Simulation summary

Within r2SCAN+U shifted to the HSE06 gap, orthorhombic iron(II) titanate (FeTiO3) (Cmcm) is found to have a calculated absorption onset energy minus bandgap of 0.53 eV, an E_onset (direct absorption, α = 10/μm) of 3.02 eV, an optical absorption coefficient for vertical transitions at a wavelength of 589 nm of 0.00 per μm and a photovoltaic efficiency limit of a 0.5 μm film from direct optical transitions of 3.2 %. Within r2SCAN+U, tetragonal Rb2NaNiF6 (I4/mmm) is found to have a Curie–Weiss temperature of 1.1 K. Within r2SCAN, tetragonal TiV5W4 (P4/mmm) is found to have an absorption cross section per particle volume (C_abs/V) for a small sphere immersed in water, 400 to 700 nm of 11 μm²/μm³ and an absorption cross section per particle volume (C_abs/V) for a small sphere immersed in water, 700 to 1350 nm of 4.7 μm²/μm³. cubic La6Pt13Zn4 (Im-3m) was studied in r2SCAN, where its Bader volume averaged over La sites equals 20.0 Å³, its Bader volume averaged over Pt sites equals 21.9 Å³ and its Bader volume averaged over Zn sites equals 13.7 Å³. Within r2SCAN, orthorhombic InTaTeO5(TeO3) (Pca2_1) is found to have a Bader volume averaged over In sites of 11.7 Å³, a Bader volume averaged over Ta sites of 9.1 Å³, a Bader volume averaged over Te sites of 16.4 Å³ and a Bader volume averaged over O sites of 13.3 Å³. orthorhombic Sc3GaS6 (Cmc2_1) was studied in r2SCAN, where its conduction-band effective mass equals 1.10 m₀. trigonal Eu3Cu2Zn2P4 (P-3m1) was studied in r2SCAN, where its reflectivity (450 nm) equals 41 %, its reflectivity (550 nm) equals 40 %, its reflectivity (633 nm) equals 37 % and its reflectivity (650 nm) equals 36 %. orthorhombic BaIr2Zn5 (Immm) was studied in r2SCAN, where its hyperbolic spectral bandwidth Δ(ħω) equals 0.00 eV and its average interband dielectric loss factor ε″ over the 800–2500 nm band equals 29.